Computed values

## Sc5Pd (C2/m)
PET-MAD-S 1.6 (machine-learned potential) results
volume per atom: 22.6 Å^3/atom

## CsRb2NbSe3Te (Cm)
hybrid DFT (HSE06) results
minimum first-shell coordination distance d_min of Rb: 3.406 Å
longest Rb–neighbour distance in the first coordination sphere: 3.785 Å

## titania (TiO2) (P2_1/c)
hybrid DFT (HSE06) results
remark: without LO-TO splitting
highest phonon wavenumber at q = 0 (without LO–TO splitting): 1039 cm^-1
experiment: TiO2 (rutile, P42/mnm): highest zone-centre phonon 826 cm⁻¹ (single crystal, B2g mode)

## Sc3AlB8 (P6/mmm)
DFT-PBEsol results
DOS within ~0.4 eV of EF: 0.239 states/eV per atom
shear modulus (VRH average): 186.3 GPa
Hill Young's modulus EH: 427.6 GPa
second-order elastic constant C11: 523.6 GPa
second-order elastic constant C12: 81.43 GPa
second-order elastic constant C13: 56.36 GPa

## yttrium(III) oxide (Y2O3) (Pbcn), under an applied pressure of 15 GPa
DFT-PBEsol results
static k value: 17.5
experiment: Y2O3 (Ia-3): static permittivity 15 (gate dielectric)

## Ni2CuAl3 (Cmmm)
PET-OMat-S (machine-learned potential) results
ΔEf: -0.52 eV atom⁻¹

## Ag2CdGeSeTe3 (Cm)
B3PW91 results
theoretical band-gap energy: 0.81 eV

## Sr2CaMgO4 (Cmmm)
DFT (LDA) results
hole effective mass (harmonic mean over directions): 0.996 m₀

## CuAlSTe (I2_12_12_1)
DFT-PBEsol results
Debye temperature from elastic constants: 294.1 K

## Cs4Au2SbP (Amm2)
DFT-PBEsol results
hole effective mass (harmonic mean over directions): 0.846 m₀
shear modulus (VRH average): 5.33 GPa
Hill Young's modulus EH: 14.45 GPa
highest Γ-point phonon frequency of the simulation cell: 307.0 cm^-1
mixing enthalpy with respect to Cmcm Cs2AuSb and Cmcm Cs2AuP: 0.209 meV/atom
Hill-averaged Poisson ratio: 0.357

## In5N3Sb2 (R-3m), constrained to the In5N3As2 lattice
DFT-PBEsol results
theoretical band-gap energy: 0.00 eV

## Fe2P-type Pd2Ge
DFT (r2SCAN) results
volume per atom: 15.0 Å^3/atom